DFT results

## unimolecular decomposition of InH₃(g) to InH₂(g) and H(g)
CCSD(T)//ωB97X-D3(BJ) results
remark: not checked against measurements
BDE at 0 K: 3.04 eV

## clean molybdenum (110) surface, reaction [CH3S]* + MoCl5 → Cl* + [CH3S]MoCl4 at a full inhibitor layer of methanethiol (bound by MeSH → CH3S* + ½ H2; 7.8 per nm²), 1.54 nm² cell, gas at 10 Pa
transition-state theory on optB88-vdW//r2SCAN+rVV10 results
remark: not checked against measurements; each molecule is taken to wait as the bound ion; from a constrained structure, not a true saddle; with estimated vibrations
log10 of the reactive uptake coefficient at 400 °C: -4.8

## elemental tantalum (Ta) (Im3̄m), in compression along [111], other stresses relaxed
r²SCAN results
remark: past the first instability in r2SCAN
true compressive stress at 22% compression: 139.2 GPa
true compressive stress at 24% compression: 176.9 GPa
true compressive stress at 26% compression: 223.1 GPa
true compressive stress at 28% compression: 281.7 GPa
true compressive stress at 30% compression: 354.2 GPa

## pristine Si(100) in the p(2×2) asymmetric-dimer structure, one impact of a neutral 35 eV Ar atom, incident along the normal, on a line that passes 1.79 Å from Si at the top and 0.84 Å from Si 1.4 Å below the top, slab at 0 K, depths below the host's highest atom, negative above it
r2SCAN molecular dynamics results
remark: one trajectory, not a mean
increase in potential energy at t = 1 fs: 0.01 eV
increase in potential energy at t = 6 fs: 0.12 eV
increase in potential energy at t = 11 fs: 0.60 eV
increase in potential energy at t = 16.1 fs: 1.95 eV
increase in potential energy at t = 21.3 fs: 4.73 eV
increase in potential energy at t = 26.9 fs: 8.60 eV

## indium gallium zinc oxide (InGaZnO₄) (P2/m), Li-Al pair (Li_Zn–Al_Zn), Ga and Zn ordered in rows, charge 0
r²SCAN results
O QTAIM charge (single atom, 3.3 Å from the defect centre, higher-valued of 2 site types there): -1.30 e
average Bader charge of 2 Zn atoms 3.6 Å from the defect center: 1.33 e
average Bader charge of 2 O atoms 4.2 Å from the defect center: -1.30 e
atoms-in-molecules (AIM) charge of one zinc atom 4.9 Å from the defect's center: 1.33 e

## Nb(110) with a terrace F coverage of 0.8 nm⁻², etch step *Nb + *F → NbF(g) (the Nb is an adatom, and takes F from the terrace), 1.23 nm² cell
transition-state theory on rev-vdW-DF2//r2SCAN+rVV10 results
remark: not checked against measurements; a higher saddle may lie on the way; its electronic state is in doubt; the products lie above the transition state
lg(k/s⁻¹) for passage over the barrier at 25 °C: 4.9
lg(k/s⁻¹) for passage over the barrier at 250 °C: 8.4
lg(k/s⁻¹) for passage over the barrier at 600 °C: 10.2

## monoclinic hafnium(IV) oxide (P2₁/c), Co interstitial (Coᵢ), in its lowest form at each charge
r²SCAN results
remark: not checked against measurements
transition level ε(3+/2+) measured from the VBM: 0.57 eV
shift per unit pressure of the (+3/+2) defect level measured from the valence band edge, E_T − E_V: -7 meV/GPa
pressure coefficient of E_C − ε(+3/+2): 13 meV/GPa

## gaseous Sn(acac), name: (acetylacetonato)tin
ωB97M-V without VV10//ωB97X-D3(BJ) results
remark: not checked against measurements
isotropic static electronic polarizability: 18.4 Å³

## atomic O adlayer on Si-terminated tetragonal WSi₂(112), 1.24 nm² cell
RPBE//rev-vdW-DF2 results
remark: not checked against measurements
adlayer formation energy per adsorbate at 0.8/nm², with gas-phase O₂ as the reference state: -2.92 eV

## bare NiSi (010) substrate (Pnma axes, b < a, c), B atom (in BF2; bonded to 2 F, and to Si of the surface) of reacted BF3 (split into BF2 (on Si) and F (on Si)), coverage 0.89 per nm²
r2SCAN+rVV10 results
remark: the thin slab distorts; the surface is metastable, as it has a lower form; other products may be lower
d(B–F): 1.32 Å
d(B–Si_surf): 2.03 Å
height above the topmost non-hydrogen atom of the adsorbate-free surface: 1.9 Å

## polar orthorhombic (Pca21) ZrO2 with Al on 6.25% of the cation sites and compensating vacancies on 1.56% of the O sites, (001) film at +2% biaxial strain, one quasi-random Zr30Al2O63 cell, lowest unconstrained path found for polarization reversal in 32 formula units
r2SCAN+rVV10 results
remark: not checked against measurements; the polar phase is strongly distorted
ferroelectric switching barrier: 56.1 meV per formula unit

## amorphous oxide with a metal composition of In:Ga:Zn = 1:4:1, O atom (bonded to 2 In and 2 Ga at 1.89 to 2.25 Å), defect-free, quenched sample 2
r²SCAN results
remark: such values missed their lab check; a learned potential made the glass
¹⁷O quadrupolar coupling constant C_Q: 1.68 MHz
electric field gradient asymmetry parameter: 0.73

## reaction of adsorbed NH₃ with adsorbed O to form adsorbed NH₂ and OH on silicon-terminated RhSi(011) (MnP-type structure with b < a < c)
optB88-vdW//rev-vdW-DF2 results
remark: not checked against measurements
ΔE_rxn (species adsorbed separately): -1.13 eV

## gas-phase dissociation SiH3(nBu) → SiH2(nBu) + H
B2GP-PLYP-D3(BJ)//ωB97X-D3(BJ) results
remark: not checked against measurements
BDE at 0 K: 3.86 eV

## reaction Ru(EtCp)(dmpd)* → Ru(CH3C(CH2)CC(CH2)CH3)(EtCp)* + H* on Ru(10-11), dmpd: 2,4-dimethylpentadienyl
harmonic transition-state theory on optB88-vdW//rev-vdW-DF2 results
remark: the same calculation in rev-vdW-DF2 missed its lab check on barriers
200 °C forward rate constant, log10(k/s⁻¹): 5.6
300 °C forward rate constant, log10(k/s⁻¹): 7.1
400 °C forward rate constant, log10(k/s⁻¹): 8.2
log10(k_rev/s⁻¹) at 300 °C, per site at unit coverages: -19.6
common logarithm of the reaction probability per molecule striking the surface from the gas at 300 °C: 0.0

## F_i in a-In-Ga-Zn-O (In:Ga:Zn = 2:1:1), charge -1, as a fluoride ion, with F bonded to In at 2.15 Å, Zn at 2.19 Å, Ga at 2.28 Å, In at 2.61 Å
r²SCAN results
remark: a learned potential made the glass
highest harmonic wavenumber of the defect with the host atoms frozen: 410 cm^-1
Bader charge of that F: -0.82 e

## bare GaAs (110) substrate, surface Ga atom (bonded to 3 As, and to S of the adsorbate; 0.4 Å below the adsorbate-free surface's top heavy atom) beside intact adsorbed EtSH, coverage 0.74 per nm²
HSE06 ΔSCF on r2SCAN+rVV10 geometries results
remark: its lab check passed, but had no case like this
binding energy offset of the gallium 2p3/2 photoemission peak from the substrate's own peak: 0.10 eV

## α-quartz silicon(IV) oxide, migration of the B interstitial, path: the lowest for long-range travel along one line, charge +3
r²SCAN results
remark: a rival form or path lies close; not checked against measurements
lowest eigenvalue of the saddle-point elastic dipole tensor relative to the orientation-averaged ground state (positive for lattice expansion): -4.8 eV
second-largest eigenvalue of the migration dipole tensor P_sad − ⟨P_gs⟩, ground state averaged over its orientations, positive sign for dilation: -0.8 eV
largest principal value of the saddle-point elastic dipole tensor relative to the orientationally averaged ground-state dipole tensor (positive for lattice expansion): 2.3 eV

## NH₂/H-terminated AlN(101̄0) (one NH₂ on each top-layer Al, one H on each top-layer N), Al atom (in AlClH2N; bonded to N and Cl, and to 2 N of the surface) of the adsorbed product of the step N-AlMeCl* + NH3 → N-AlCl(NH2)* + CH4 (earlier: AlMe2Cl monomer binds at N-H and loses Me as CH4), coverage 1.08 per nm²
PBEsol ΔSCF on r2SCAN+rVV10 geometries results
remark: its lab check passed, but had no case like this; the product may have lower forms
binding energy offset of the aluminum 2p3/2 photoemission peak from the substrate's own peak: 0.69 eV

## rutile TiO2 (P42/mnm), Al on Ti's site next to a vacancy of O, charge 0, spin 1/2, about C1 symmetry, nucleus: Ti with 6 O at 1.91 to 2.01 Å, 3.54 Å from the atom with the most spin
DD-PBE0 on HSE06 geometries results
remark: hardly checked against measurements for such a metal; much of the isotropic part may be the PAW potential's error; the orbital term is left out, and may be large
⁴⁷Ti isotropic hyperfine coupling constant: -3.45 MHz

## bare W(110), (cyclopentadienyl)tris(dimethylamido)hafnium adsorbed on a full inhibitor layer of trimethoxy(propyl)silane (bound by Si(nPr)(OMe)3 → SiC5H13O2* + CH2O* + ½ H2; 2.0 per nm²), 1.48 nm² cell
r2SCAN+rVV10 results
min. d(H···H) between adsorbate and inhibitor: 2.04 Å
Δz of the precursor's Hf from the undisturbed layer's top heavy atom, positive above it: 1.3 Å
Q_Bader(adsorbate): 0.02 e

## ordered Hf₀.₅Zr₀.₅O₂ (Pc), N interstitial (Nᵢ), an ordered alloy, in its lowest form at each charge
HSE06 results
remark: the supercell may bias an open shell's anisotropy; not checked against measurements
lowest principal value of the force dipole tensor at defect charge q = 0 (positive when it dilates the crystal): 2.1 eV
middle principal value of the elastic dipole tensor P_ij at q = 0 (positive = expands the crystal): 10.9 eV
elastic dipole tensor, max. principal value (q = 0, > 0 for expansion): 17.1 eV

## aluminium (Al) (Fm3̄m), step edge parallel to [010] between (100) terraces, unreconstructed, one layer high, from the vicinal (301) surface with terraces 6.0 Å wide, for the Al atom with 11 neighbours within 3.41 Å
PBEsol results
outward displacement from the bulk position normal to the vicinal surface: -0.03 Å
average relative bond-length change Δd/d_bulk: -0.3 %

## unsupported 6-cation-layer HfO₂ (1̄11) slab cleaved from the monoclinic P21/c phase, bare, doped with 1 Y for Hf and 1 interstitial H per 44 Å² cell, dopants in the middle layers
LDA on r2SCAN+rVV10 geometries results
remark: not checked against measurements
solution energy (taking up bixbyite Y2O3 and H2O and giving off monoclinic HfO2): -0.157 eV per Y
unsigned change in vacuum-level step relative to the undoped film: 0.13 eV

## gas-phase reaction CH3N(CH3)CH2C(CH3)O → CH3C(CH2)O + N(CH3)2
r2SCAN+rVV10//PBE0-D3(BJ) results
remark: not checked against measurements
reaction enthalpy at 298 K: 262.9 kJ/mol

## a single Cu adatom on Cu(111) under 1.5% of biaxial tension
RPBE results
remark: the same calculation in r2SCAN+rVV10 missed its lab check on metal adatoms
adatom adsorption energy, E_ads = E(slab+atom) − E(slab) − E(atom): -2.317 eV

## gaseous Y(vinyl)Cl2⁺, doublet, rearranged, cation of: dichloro(vinyl)yttrium
ωB97X-D3(BJ) results
d_min(Y–C): 2.556 Å
d_min(Y–Cl): 2.374 Å

## gaseous MoBr(CO)4⁺, singlet, cation of: bromotetracarbonylmolybdenum
ωB97M-V//ωB97X-D3(BJ) results
remark: a ground state's spin is unsure
singlet–triplet splitting ΔE_ST (triplet minus singlet, no ZPE): 0.00 eV

## gas-phase dissociation Rh(NMe2)2 → Rh(NMe2) + NMe2
B2GP-PLYP-D3(BJ)//ωB97X-D3(BJ) results
remark: not checked against measurements
BDE at 0 K: 2.89 eV

## rutile TiO2 with 2 Y for Ti and 1 O vacancy in 8 formula units, lowest arrangement found, (001) film at 0% biaxial strain, space group Imm2
r2SCAN+rVV10 results
remark: not checked against measurements
relative contribution of O orbitals to the VB edge: 0.99
titanium character of the conduction-band-edge states: 0.93
oxygen character of the conduction-band-edge states: 0.06

## the gas-phase dissociation GaMe2(vinyl) → GaMe(vinyl) + CH3
PBE0-D3(BJ)//ωB97X-D3(BJ) results
remark: not checked against measurements
BDE at 0 K: 3.16 eV

## two-atom system of uncharged Br and Os in free space, lowest electronic state found, relative to the separate atoms
scalar-relativistic LDA results
remark: not checked against measurements; lacks spin-orbit coupling, which matters here
two-body interaction energy at 1.1 Å separation: 129.7 eV
two-body interaction energy at 1.2 Å separation: 80.11 eV
two-body interaction energy at 1.3 Å separation: 49.05 eV
two-body interaction energy at 1.4 Å separation: 29.34 eV
two-body interaction energy at 1.5 Å separation: 16.75 eV
two-body interaction energy at 1.6 Å separation: 8.712 eV